Simulation summary

According to HSE06 ΔSCF, a Hf atom (bonded to 6 O at 2.06 to 2.29 Å; 0.0 Å from the defect's centre; 2.0 Å into the amorphous HfO2 from the interface) at a regular Hf atom (as a self-trapping site) (charge -1; spin moment 1 μB; 2.0 Å into the amorphous HfO2 from the interface) in a stack of HfO₂ on SiO₂ (both amorphous) (remark: atoms' shifts narrowly missed their lab check; one small model of the interface; the mean of any spin-split line; includes a wider rearrangement of the stack; the frozen core made Hf's shifts 21% too large in test molecules) has a Hf 4f core-level shift (CLS) referenced to the same atom in the defect-free cell of -1.26 eV.
At the HSE06 ΔSCF on r²SCAN geometries level, a nearest-neighbor N_O–C_O pair in monoclinic hafnia (charge +1, on the O site with 3 Hf at 2.04 to 2.14 Å, atom: Hf with 5 O at 2.10 to 2.16 Å, 1 N at 2.12 Å and 1 C at 2.31 Å, 2.1 Å from the defect) (remark: such values missed their lab check, which had only other elements; the frozen core may make Hf's shifts 10 to 20% too large) shows a change in hafnium 4f binding energy from its perfect-crystal value of -0.49 eV.
According to PBEsol ΔSCF on r²SCAN geometries, a Hf atom (bonded to 7 O at 2.07 to 2.48 Å and 1 Cl at 2.76 Å; bonded to the added Cl; 3.4 Å into the amorphous HfO2 from the electrode's outer plane) at Cl on O's site (2.3 Å into the amorphous HfO2 from the electrode's outer plane) in a stack of TiN(001)/a-HfO₂/TiN(001) stack with 5.2 extra O atoms per nm² (remark: atoms' shifts narrowly missed their lab check; one small model of the interface; the stack has a lower, rebuilt form; the shift's zero is unsure by a few tenths of an eV; the frozen core made Hf's shifts 21% too large in test molecules) has a ΔEB(Hf 4f) relative to the mean EB 3 to 5.5 Å from the metal in amorphous HfO₂ without the defect of 0.52 eV, an initial-state term of ΔEB(Hf 4f) relative to the mean EB at 3–5.5 Å from the metal in defect-free amorphous HfO₂ of 0.76 eV and a core-hole screening contribution to the Hf 4f binding energy shift, referenced to the average over sites 3–5.5 Å from the metal in defect-free a-HfO₂ of -0.24 eV.
According to HSE06 ΔSCF, a Hf atom (bonded to 5 O at 1.95 to 2.26 Å; 2.1 Å from the defect's centre; 0.4 Å into the amorphous HfO2 from the interface) at an O vacancy (charge 0; 0.3 Å into the amorphous Al2O3 from the interface) in a stack of amorphous HfO2 on amorphous Al2O3 (remark: atoms' shifts narrowly missed their lab check; one small model of the interface; the frozen core made Hf's shifts 21% too large in test molecules) has a Hf 4f core-level shift (CLS) referenced to the same atom in the defect-free cell of -0.63 eV.
At the r²SCAN ΔSCF on HSE06 geometries level, a Hf atom (bonded to 6 O at 2.10 to 2.34 Å and 1 Si at 2.83 Å; 1.9 Å from the defect's centre; 1.3 Å into the orthorhombic Hf0.5Zr0.5O2 from the interface) at an O vacancy (charge -1; spin moment 1 μB; 0.3 Å into the orthorhombic Hf0.5Zr0.5O2 from the interface) in a stack of orthorhombic Hf0.5Zr0.5O2(100) on amorphous SiO2 (remark: atoms' shifts narrowly missed their lab check; one small model of the interface; the alloy is an ordered stand-in; the mean of any spin-split line; the frozen core made Hf's shifts 21% too large in test molecules) shows a core-level Hf 4f binding-energy shift (relative to the mean line inside the orthorhombic Hf0.5Zr0.5O2 without the defect) of -1.14 eV.